According to r2SCAN, Nb₆MoZn (I4/mmm, tetragonal) has an interband imaginary permittivity ε″ at 0.5 eV of 119, an interband imaginary permittivity ε″ at 0.75 eV of 70, an interband imaginary permittivity ε″ at 1 eV of 55, an interband imaginary permittivity ε″ at 1.25 eV of 46, an interband imaginary permittivity ε″ at 1.5 eV of 39 and an interband imaginary permittivity ε″ at 2 eV of 30. At the r2SCAN level, VNiZn₂ (P4/mmm, tetragonal) shows an interband imaginary permittivity ε″ at 3 eV of 18 and an interband imaginary permittivity ε″ at 5 eV of 6.9. At the r2SCAN level, Y₂MgIn₃ (Fmmm, orthorhombic) shows an interband imaginary permittivity ε″ at 3 eV of 16 and an interband imaginary permittivity ε″ at 5 eV of 5.9. At the r2SCAN level, BaCaPtSi₃ (Fmmm, orthorhombic) shows an interband imaginary permittivity ε″ at 0.5 eV of 42, an interband imaginary permittivity ε″ at 0.75 eV of 26, an interband imaginary permittivity ε″ at 1 eV of 15, an interband imaginary permittivity ε″ at 1.25 eV of 11, an interband imaginary permittivity ε″ at 1.5 eV of 12 and an interband imaginary permittivity ε″ at 2 eV of 11. According to r2SCAN, WIrPt (Imm2) has an interband imaginary permittivity ε″ at 0.5 eV of 23, an interband imaginary permittivity ε″ at 0.75 eV of 32, an interband imaginary permittivity ε″ at 1 eV of 29, an interband imaginary permittivity ε″ at 1.25 eV of 32, an interband imaginary permittivity ε″ at 1.5 eV of 37 and an interband imaginary permittivity ε″ at 2 eV of 33. According to r2SCAN, Ti₃Rh₂Si₃ (Cmcm, orthorhombic) has an interband imaginary permittivity ε″ at 0.5 eV of 51, an interband imaginary permittivity ε″ at 0.75 eV of 31, an interband imaginary permittivity ε″ at 1 eV of 26, an interband imaginary permittivity ε″ at 1.25 eV of 28, an interband imaginary permittivity ε″ at 1.5 eV of 27 and an interband imaginary permittivity ε″ at 2 eV of 23. According to r2SCAN, La₄NSeS₂ (P2/m, monoclinic) has an interband imaginary permittivity ε″ at 3 eV of 2.8 and an interband imaginary permittivity ε″ at 5 eV of 5.0. According to r²SCAN+rVV10, EuAgBi (P6₃/mmc, hexagonal) has an interband imaginary permittivity ε″ at 3 eV of 14 and an interband imaginary permittivity ε″ at 5 eV of 6.9. At the r2SCAN level, Ba₂CuGa₃Al₄ (P4̄m2, tetragonal) shows an interband imaginary permittivity ε″ at 0.5 eV of 56, an interband imaginary permittivity ε″ at 0.75 eV of 38, an interband imaginary permittivity ε″ at 1 eV of 25, an interband imaginary permittivity ε″ at 1.25 eV of 20, an interband imaginary permittivity ε″ at 1.5 eV of 22 and an interband imaginary permittivity ε″ at 2 eV of 25. At the r2SCAN level, TiCo4Si2 (P42/mnm) shows an interband imaginary permittivity ε″ at 0.5 eV of 59, an interband imaginary permittivity ε″ at 0.75 eV of 44, an interband imaginary permittivity ε″ at 1 eV of 35, an interband imaginary permittivity ε″ at 1.25 eV of 34, an interband imaginary permittivity ε″ at 1.5 eV of 31 and an interband imaginary permittivity ε″ at 2 eV of 28. At the r2SCAN level, YTiIr₂ (Fm3̄m, cubic) shows an interband imaginary permittivity ε″ at 0.5 eV of 70, an interband imaginary permittivity ε″ at 0.75 eV of 55, an interband imaginary permittivity ε″ at 1 eV of 43, an interband imaginary permittivity ε″ at 1.25 eV of 35, an interband imaginary permittivity ε″ at 1.5 eV of 24 and an interband imaginary permittivity ε″ at 2 eV of 13. According to r2SCAN, GaSn2 (R-3m) has an interband imaginary permittivity ε″ at 3 eV of 6.9 and an interband imaginary permittivity ε″ at 5 eV of 3.3. According to r2SCAN, Ba2Pt5Si (I4mm) has an interband imaginary permittivity ε″ at 0.5 eV of 21, an interband imaginary permittivity ε″ at 0.75 eV of 20, an interband imaginary permittivity ε″ at 1 eV of 18, an interband imaginary permittivity ε″ at 1.25 eV of 11, an interband imaginary permittivity ε″ at 1.5 eV of 16 and an interband imaginary permittivity ε″ at 2 eV of 18. According to r2SCAN, YCuGa4 (Cmcm) has an interband imaginary permittivity ε″ at 0.5 eV of 102, an interband imaginary permittivity ε″ at 0.75 eV of 82, an interband imaginary permittivity ε″ at 1 eV of 59, an interband imaginary permittivity ε″ at 1.25 eV of 44, an interband imaginary permittivity ε″ at 1.5 eV of 34 and an interband imaginary permittivity ε″ at 2 eV of 29. At the r2SCAN level, Sc₃Zr₂Ag (P4/mmm, tetragonal) shows an interband imaginary permittivity ε″ at 0.5 eV of 70, an interband imaginary permittivity ε″ at 0.75 eV of 59, an interband imaginary permittivity ε″ at 1 eV of 37, an interband imaginary permittivity ε″ at 1.25 eV of 31, an interband imaginary permittivity ε″ at 1.5 eV of 20 and an interband imaginary permittivity ε″ at 2 eV of 16. At the r2SCAN level, Ca₂RhZn (Amm2, orthorhombic) shows an interband imaginary permittivity ε″ at 3 eV of 8.2 and an interband imaginary permittivity ε″ at 5 eV of 2.9. According to r2SCAN, AgF (Pmmn, orthorhombic) has an interband imaginary permittivity ε″ at 3 eV of 1.8 and an interband imaginary permittivity ε″ at 5 eV of 2.3. At the r2SCAN level, Y₃CuGa₃Ge₂ (P6̄2m, hexagonal) shows an interband imaginary permittivity ε″ at 0.5 eV of 29, an interband imaginary permittivity ε″ at 0.75 eV of 21, an interband imaginary permittivity ε″ at 1 eV of 36, an interband imaginary permittivity ε″ at 1.25 eV of 39, an interband imaginary permittivity ε″ at 1.5 eV of 33 and an interband imaginary permittivity ε″ at 2 eV of 21. According to r2SCAN, La₂MgHf (P4/mmm, tetragonal) has an interband imaginary permittivity ε″ at 3 eV of 9.7 and an interband imaginary permittivity ε″ at 5 eV of 4.5. According to r2SCAN, Nb₂Rh₉Zn (P4/mmm, tetragonal) has an interband imaginary permittivity ε″ at 3 eV of 28 and an interband imaginary permittivity ε″ at 5 eV of 7.2. According to r2SCAN, Sc5Zn4Al (P4/mmm) has an interband imaginary permittivity ε″ at 3 eV of 12 and an interband imaginary permittivity ε″ at 5 eV of 7.3. At the r2SCAN level, Cu3Ge (I4/mmm) shows an interband imaginary permittivity ε″ at 3 eV of 8.4 and an interband imaginary permittivity ε″ at 5 eV of 7.5. According to r2SCAN, Cu₃Ag₅ (P4mm, tetragonal) has an interband imaginary permittivity ε″ at 3 eV of 4.2 and an interband imaginary permittivity ε″ at 5 eV of 4.1. At the r2SCAN level, Mg₄Ag₅ (P6₃/mcm, hexagonal) shows an interband imaginary permittivity ε″ at 3 eV of 5.3 and an interband imaginary permittivity ε″ at 5 eV of 2.4. According to r2SCAN, LaMnGe₃ (P6₃/mmc, hexagonal) has an interband imaginary permittivity ε″ at 0.5 eV of 42, an interband imaginary permittivity ε″ at 0.75 eV of 39, an interband imaginary permittivity ε″ at 1 eV of 43, an interband imaginary permittivity ε″ at 1.25 eV of 35, an interband imaginary permittivity ε″ at 1.5 eV of 26 and an interband imaginary permittivity ε″ at 2 eV of 23. According to r2SCAN, Ti₂Pt₂In (P4/mbm, tetragonal) has an interband imaginary permittivity ε″ at 0.5 eV of 28, an interband imaginary permittivity ε″ at 0.75 eV of 42, an interband imaginary permittivity ε″ at 1 eV of 44, an interband imaginary permittivity ε″ at 1.25 eV of 35, an interband imaginary permittivity ε″ at 1.5 eV of 31 and an interband imaginary permittivity ε″ at 2 eV of 26. According to r2SCAN, TiAu (P4/mmm) has an interband imaginary permittivity ε″ at 0.5 eV of 28, an interband imaginary permittivity ε″ at 0.75 eV of 27, an interband imaginary permittivity ε″ at 1 eV of 26, an interband imaginary permittivity ε″ at 1.25 eV of 19, an interband imaginary permittivity ε″ at 1.5 eV of 16 and an interband imaginary permittivity ε″ at 2 eV of 14. According to r2SCAN, Cu2AuSn4 (R-3m) has an interband imaginary permittivity ε″ at 0.5 eV of 78, an interband imaginary permittivity ε″ at 0.75 eV of 54, an interband imaginary permittivity ε″ at 1 eV of 49, an interband imaginary permittivity ε″ at 1.25 eV of 46, an interband imaginary permittivity ε″ at 1.5 eV of 35 and an interband imaginary permittivity ε″ at 2 eV of 27. At the r2SCAN level, Co₃Ir (P6₃/mmc, hexagonal) shows an interband imaginary permittivity ε″ at 0.5 eV of 39, an interband imaginary permittivity ε″ at 0.75 eV of 30, an interband imaginary permittivity ε″ at 1 eV of 32, an interband imaginary permittivity ε″ at 1.25 eV of 36, an interband imaginary permittivity ε″ at 1.5 eV of 45 and an interband imaginary permittivity ε″ at 2 eV of 37. At the r2SCAN level, BaIn₅ (P6/mmm, hexagonal) shows an interband imaginary permittivity ε″ at 3 eV of 8.5 and an interband imaginary permittivity ε″ at 5 eV of 4.0. At the r2SCAN level, LaPt4In (F-43m) shows an interband imaginary permittivity ε″ at 3 eV of 15 and an interband imaginary permittivity ε″ at 5 eV of 10. According to r2SCAN, La₂RhPdAu (P2₁/m, monoclinic) has an interband imaginary permittivity ε″ at 3 eV of 14 and an interband imaginary permittivity ε″ at 5 eV of 7.0.